At the rev-vdW-DF2 level, the reaction Ru(tmm)(CO)3* → Ru(CH2C(CH)CH2)(CO)3* + H* on Ru(10-15) (tmm: trimethylenemethane) (remark: this method missed its lab check; it probably has a faster way to split) shows a transition-state energy relative to the adsorbed reactant of 0.71 eV and a transition-state energy referenced to the vapour-phase reactant of -4.06 eV.
According to HSE06 on r2SCAN geometries, a Zn atom (bonded to 4 O; 3.88 Å from the defect) at an O vacancy (charge 0; the missing O was bonded to 1 In and 3 Zn; nearest metals Zn at 1.6 Å, Zn at 1.7 Å, In at 2.2 Å, Zn at 2.6 Å and Zn at 3.1 Å) in indium zinc oxide (amorphous, 1 In per 5 Zn) (remark: such values missed their lab check; a learned potential made the glass; the sign means little, as η is near 1) has a ⁶⁷Zn quadrupole coupling constant (C_Q) of -15.8 MHz.
At the DD-PBE0 on r2SCAN+rVV10 cells level, glassy SrTiO$_{3}$ (remark: a learned potential made the glass) shows a calculated band gap including tail states of 5.67 eV.
At the ωB97M-V/C-PCM//B3LYP-D4 level, the aqueous oxidation of the Si-H bond of SiH(SiH3)2-H (a cluster model of silicon) by H2O2 with HCl (1 mol dm⁻³ preassociated etchant, 3 further water molecules treated explicitly, oxidation in one elementary step) (remark: this method missed its lab check) shows a free energy of the pre-reaction complex with respect to the isolated reactants at 25 °C of 36.6 kJ/mol and a relative Gibbs energy of the post-reaction complex (25 °C, separated reactants as zero) of -394.5 kJ/mol.
According to PBEsol + Landauer transport, C_i at the fcc Rh asymmetric Σ75 (3 $\bar{4}$ 0)/(2 $\bar{1}$1 10) GB (52.2° misorientation) (MLFF-screened site, rank 3 out of 141 counting from the most stable, areal solute concentration 0.92 atoms/nm²) (remark: the same calculation in r2SCAN missed its lab check on pure metals' clean boundaries) has an excess specific resistance relative to the clean boundary of 0.014 fΩ m², a RA product of 0.437 fΩ m², an average reflection probability R for electrons incident from the (3 $\bar{4}$ 0) grain of 50.6 %, an average reflection probability R for electrons incident from the (2 $\bar{1}$1 10) grain of 50.0 % and a G/A (Landauer) of 1.150 ×10¹⁵ S/m².
According to ωB97M-V//ωB97X-D3(BJ), gaseous ZnMe2(PMe3) (name: dimethyl(trimethylphosphine)zinc) has a phosphorus 3p content of the orbital vacated by vertical electron removal of 37 %, a carbon 2p content of the orbital vacated by vertical electron removal of 32 %, a phosphorus 3s content of the orbital vacated by vertical electron removal of 10 %, a hydrogen 1s content of the orbital vacated by vertical electron removal of 8 %, a zinc 3d content of the orbital vacated by vertical electron removal of 5 % and an RMS radius of the orbital vacated by vertical ionization of 2.2 Å.
According to transition-state theory on ωB97M-V//r2SCAN+rVV10, acetic acid adsorbed on amorphous Al$_{2}$O$_{3}$ with 7.2×10¹⁴ OH/cm² (in-plane cell area 1.11 nm²) (remark: not checked against measurements; includes a surface proton's move; one patch of a glass that a learned potential made; the slab has a lower form) has a molecular desorption activation energy from the local Arrhenius slope at 250 °C of 1.36 eV, a log10 of the rate constant for non-dissociative desorption in s⁻¹ at 150 °C of 2.2, a log10 of the rate constant for non-dissociative desorption in s⁻¹ at 250 °C of 5.3, a log10 of the rate constant for non-dissociative desorption in s⁻¹ at 350 °C of 7.4 and a log10 of the rate constant for non-dissociative desorption in s⁻¹ at 450 °C of 8.9.
According to LAK on r2SCAN geometries, 3C-SiC:Te (F-43m, 0.926% of C sites, [Te] = 4.5×10²⁰ cm⁻³) (neutral dopants in a periodic supercell, undoped r2SCAN lattice parameters, without SOC) (remark: not checked against measurements) has a free-electron density normalized to the dopant density (n/N$_{dop}$) of 2.
According to HSE06 on r2SCAN geometries, a Ga atom (bonded to 5 O; 3.85 Å from the defect) at interstitial H (charge -1; as H on metal; nearest metals In at 1.9 Å, In at 2.2 Å, In at 2.5 Å, In at 2.6 Å and Zn at 3.2 Å) in amorphous In-Ga-Zn oxide (In:Ga:Zn = 4:1:1) (remark: such values missed their lab check; a learned potential made the glass; usually not the lowest form at this charge; includes a lasting rearrangement of the glass) has a ⁷¹Ga QCC (C_Q) of 8.2 MHz.
According to PBEsol (partly with r2SCAN force constants) + T-matrix and Boltzmann transport, the point defect $\mathrm{B_{Ga}}$ in monoclinic gallia (tetrahedrally coordinated Ga site, neutral charge state, B displaced off-site after relaxation, defect density 1×10^20 cm^-3) (remark: the same calculation in r2SCAN missed its lab check) has an avg. phonon-defect scattering rate (ΔIFC only, f = 1.5 THz) of 2.2 ns⁻¹, an avg. phonon-defect scattering rate (ΔIFC only, f = 2 THz) of 8.8 ns⁻¹, an avg. phonon-defect scattering rate (ΔIFC only, f = 3 THz) of 53 ns⁻¹, an avg. phonon-defect scattering rate (ΔIFC only, f = 4 THz) of 61 ns⁻¹ and an avg. phonon-defect scattering rate (ΔIFC only, f = 6 THz) of 89 ns⁻¹.
At the r2SCAN+rVV10 level, GeH4 adsorbed on methylated amorphous SiO$_{2}$ with 2.8 × 10¹⁴ Si-CH$_{3}$/cm² and 1.4 × 10¹⁴ OH/cm² (SiOCH model) (in-plane cell area 1.45 nm²) (remark: one patch of a glass that a learned potential made; the slab may have a lower form) shows a min. d(H···H) between adsorbate and surface of 2.29 Å and a total Bader charge of the adsorbed molecule of 0.02 e.
At the HSE level, interstitial O in amorphous InGaZnO4 (cooled at 3 K/ps) (at a site where it rests at charge 0 as a peroxide ion, with O bonded to Ga at 2.06 Å, In at 2.37 Å, In at 2.44 Å, and O bonded to Ga at 1.86 Å, In at 2.44 Å) (remark: a learned potential made the glass; not checked against measurements, and a related check on crystals missed; a single hole may be bound too weakly; one site in one model; includes a lasting rearrangement of the glass) shows a correlation energy U including structural relaxation of -0.95 eV.
At the r²SCAN level, wurtzite GaN with Gd on 8.33% of the cation sites ((0001) film at -3% biaxial strain, one quasi-random Ga44Gd4N48 cell) (remark: not checked against measurements) shows a √(C$_{33}$^D/ρ) of 7.67 km s⁻¹.
At the scalar-relativistic r2SCAN level, a single gas-phase pair of neutral N and Cr atoms (spin treatment: unrestricted, state: lowest found) shows a S² expectation value at an internuclear distance of 1.4 Å of 3.85.
According to ωB97M-V//ωB97X-D3(BJ), the gas-phase dissociation Hdmap⁺ → (CH3)2NCH2C(CH3)OH⁺ (rearranged) + H (parent molecule: 1-dimethylamino-2-propanol) (remark: not checked against measurements) has a dissociation energy at 0 K of 1.20 eV.
According to LDA, substoichiometric polar Pca2_1 HfO$_{2}$ with uncompensated oxygen vacancies occupying 1.56% of the O sublattice ((111) film at 0% biaxial strain, Hf32O63 cell, uniform polarization reversal with the polar and spacer layers swapping roles) (remark: not checked against measurements) has an E$_{reversed}$ − E$_{initial}$ (dopants fixed in place) of 7.2 meV per formula unit and a spontaneous polarization P$_{s}$ (half the switched charge along c) of 57.6 μC/cm2.
According to scalar-relativistic r2SCAN, an isolated pair of neutral Pd and Os atoms (lowest electronic state found, classical scattering by the repulsive part of the potential, Os striking Pd at rest, by laboratory energy) (remark: not checked against measurements) has an elastic stopping cross section at 279 eV of 637 eV Å², an elastic stopping cross section at 836 eV of 1290 eV Å², an elastic stopping cross section at 2788 eV of 2570 eV Å² and an elastic stopping cross section at 8363 eV of 4390 eV Å².
According to PBEsol + Landauer transport, S at the Σ7 (111) twist grain boundary in fcc Cu (substitutional (Cu replaced), solute loading 0.86 atoms per nm²) (remark: the same calculation in r2SCAN missed its lab check on pure metals' clean boundaries; the solute changed the boundary's structure; may not be converged) has an excess specific resistance relative to the clean boundary of 0.063 fΩ m², a RA product of 0.169 fΩ m², a mean reflection coefficient for electrons of 15.8 % and a G/A (Landauer) of 0.9388 ×10¹⁵ S/m².
According to PBE0-D3(BJ)/SMD//B3LYP-D4 with no outer waters and a literature proton hydration energy, the aqueous half-reaction [Ni(OH)3(H2O)3] + e⁻ ⇌ [Ni(OH)3(H2O)3]⁻ (remark: the same calculation in ωB97M-V/SMD missed its lab check; the method's mean absolute error on like measurements is 0.38 V) has a standard electrode potential relative to the standard hydrogen electrode (SHE) of 0.72 V.
At the r2SCAN+rVV10 level, one Sb atom on free-standing nanoporous graphene with a F-terminated one-ring pore (6 C atoms removed, 6 rim atoms each bonded to one F) (at its final position after adsorption) (remark: this method missed its lab check) shows a distance of the atom from the monolayer mid-plane of 4.06 Å.
According to ωB97M-V//ωB97X-D3(BJ), gaseous AlEtCl2 (name: dichloro(ethyl)aluminium) has a ΔE for cation relaxation from the neutral equilibrium structure of -0.94 eV.
At the HISS level, the point defect $\mathrm{Zr_{i}}$ in c-elemental silicon (spin state with total moment 2 μB for defect charge +2 and 3 μB for defect charge +1) (remark: the spin is unsure) shows a generalised configuration coordinate offset ΔQ between the +2 and +1 charge states of 0.93 amu^½ Å and a max. atomic displacement, +2/+1 of 0.06 Å.
At the transition-state theory on rev-vdW-DF2//r2SCAN+rVV10 level, the reaction Mo(C6H6)2 → Mo(C6H6)* + C6H6 on hydroxylated monoclinic ZrO$_{2}$($\bar{1}$11) facet bearing 4.5 bridging OH groups per square nanometer (1.33 nm² supercell, gas pressure 10 Pa) (remark: this method missed its lab check on sticking probabilities; a lower path may exist; from a constrained structure, not a true saddle; with estimated vibrations) shows an Arrhenius activation energy for reaction from the adsorbed state (250 °C) of 2.22 eV and a log10 of the surface reaction rate constant relative to the adsorbed state, k in s⁻¹, T = 250 °C of -9.1.
At the r2SCAN+rVV10//rev-vdW-DF2 level, ZnCl$_{2}$ on Ir(111) (remark: the same calculation in rev-vdW-DF2 missed its lab check) shows an E$_{ads}$ (negative if bound) of -2.19 eV and a formation energy relative to Zn(s), HCl(g) and H$_{2}$(g) of -2.92 eV.